DFT results

gadolinium tin sulfide Gd2SnS5 [Pbam, no. 55]
functional: GGA-PBE
density ρ: 5.74 g/cm^3
decomposition energy (negative if stable): 11 meV/atom
atomization energy per atom: 4.67 eV/atom
observed: density = 5.907 g/cm³ (orthorhombic, from X-ray cell)

lutetium manganese zirconium fluoride LuMnZrF9 [P3m1, no. 156]
functional: r²SCAN
volume per atom: 18.2 Å^3/atom

cesium iron fluoride Cs7Fe2F11 [I4/mmm, no. 139]
functional: r2SCAN+U
maximum on-site magnetic moment: 3.45 Bohr magnetons
magnetization: 0.00 T
energy of the lowest non-ferromagnetic order relative to the ferromagnetic state: -6 meV per magnetic atom

barium diuranate [I4_1/amd, no. 141]
functional: HSE
theoretical smallest valence-to-conduction band separation at the same k-point: 4.04 eV